First-principles data

r2SCANh run on HgZnS2 (R3m) finished: volume = 22.6 Å³ per atom